DFT results

Bi2Ge2Te5 (space group P-3m1) / r2SCAN+D4 / calculated density 6.81 g cm⁻³ / energy relative to the most stable decomposition products 46 meV per atom; vs experiment: density = 7.17 g/cm³ (trigonal, 293 K, calculated from lattice parameters)
monoclinic Sr$_{2}$HfZrO$_{6}$ (space group C2/m, No. 12) / r2SCAN meta-GGA / calculated density 6.51 g cm⁻³ / energy relative to the most stable decomposition products 4 meV per atom / atomization energy per atom 6.89 eV per atom
monoclinic ZnGaO(PO$_{4}$) (space group C2/m, No. 12) / r2SCAN meta-GGA / calculated density 4.32 g cm⁻³ / energy relative to the most stable decomposition products 29 meV per atom / atomization energy per atom 4.88 eV per atom
CeUNi2Al (space group Cmmm), no spin / r2SCAN meta-GGA / calculated density 9.51 g cm⁻³ / atomization energy per atom 4.74 eV per atom / DOS(E$_{F}$) 0.742 per eV per atom
hexagonal PaUTi (space group P6$_{3}$/mmc, No. 194) / DFT (PBE) / calculated density 14.27 g cm⁻³ / energy relative to the most stable decomposition products 42 meV per atom / atomization energy per atom 6.16 eV per atom / DOS(E$_{F}$) 1.25 per eV per atom
tetragonal AgAlSi$_{2}$S$_{6}$ (space group P4$_{2}$/m, No. 84) / DFT (PBE) / calculated density 2.58 g cm⁻³ / atomization energy per atom 4.03 eV per atom
tetragonal Be$_{3}$SiB$_{2}$ (space group I$\bar{4}$2d, No. 122) / r2SCAN meta-GGA / calculated density 2.48 g cm⁻³ / atomization energy per atom 4.80 eV per atom
tetragonal BaLu$_{2}$ZnO$_{5}$ (space group I4/mcm, No. 140) / r2SCAN meta-GGA / calculated density 8.95 g cm⁻³ / energy relative to the most stable decomposition products 55 meV per atom / atomization energy per atom 6.03 eV per atom
orthorhombic ruthenium diselenide (space group Pnnm, No. 58) / r2SCAN meta-GGA / calculated density 7.80 g cm⁻³ / energy relative to the most stable decomposition products 13 meV per atom / atomization energy per atom 4.30 eV per atom; vs experiment: RuSe2 (Pa-3): cohesive energy = 4.59 eV per atom (heats of formation); RuSe2 (pyrite, Pa-3): density = 8.25 g/cm³
hexagonal U$_{2}$Co$_{3}$Si (space group P6$_{3}$/mmc, No. 194) / r2SCAN meta-GGA / calculated density 13.39 g cm⁻³ / energy relative to the most stable decomposition products -61 meV per atom / atomization energy per atom 5.35 eV per atom / DOS(E$_{F}$) 0.83 per eV per atom
beta-Fe$_{2}$O(PO$_{4}$) (space group I4$_{1}$/amd, No. 141) / r2SCANh / calculated density 4.16 g cm⁻³; vs experiment: Fe2O(PO4) (α, Pnma): density = 4.039 g/cm³ (single crystal)
orthorhombic sodium gallium hydride (space group Cmcm, No. 63) / DFT (PBE) / calculated density 1.96 g cm⁻³ / energy relative to the most stable decomposition products -19 meV per atom / atomization energy per atom 2.23 eV per atom
Hg2CdO2 (space group C2/m) / r2SCAN+rVV10 / calculated density 11.01 g cm⁻³ / energy relative to the most stable decomposition products 10 meV per atom / atomization energy per atom 2.41 eV per atom
SrOs3Ir3As4 (space group P-6m2) / DFT (PBE) / calculated density 14.27 g cm⁻³ / atomization energy per atom 5.63 eV per atom / DOS(E$_{F}$) 0.29 per eV per atom
tetragonal LaCoC (space group P4$_{2}$/mmc, No. 131) / DFT (PBEsol) / calculated density 6.97 g cm⁻³ / DOS(E$_{F}$) 0.65 per eV per atom
Li2MgSiO4 (space group I-42m) / r2SCAN meta-GGA / calculated density 2.69 g cm⁻³